DFT results

| Crystal | Symmetry | System | Theory | Remark | Total magnetic moment per atom [μB/atom] |
|---|---|---|---|---|---|
| TiNiBiO₅ | #2 | - | PBE+U | - | 0.12 |
| LiFeP2O7 | P21 | -3% uniaxial strain along [001], other dimensions held | GGA-PBE | not the ground state | 0.45 |